Calculated properties

HCl on the α-cristobalite SiO2(101) facet with 4.9 F atoms per nm², adsorbed as the whole molecule, 0.61 per square nanometre by HSE06-D3//r2SCAN+rVV10 (remark: not checked against measurements) -> adsorption energy E_ads (negative = exothermic) -0.22 eV